First-principles data

With DFT (r2SCAN), we obtain for Mg5Al2 (Ibam) a calculated electronic band gap of 0.0 eV.
Calculations on RbLiRuO4 (P63) with hybrid DFT (HSE06) yield a calculated electronic band gap of 2.7 eV.
Calculations on KNa2SmI6 (R3) with hybrid DFT (HSE06) (remark: 4f levels left out) yield a calculated electronic band gap of 4.4 eV.
Calculations on Ti8TaBi2 (C2/m) with DFT (r2SCAN) yield a calculated electronic band gap of 0.0 eV.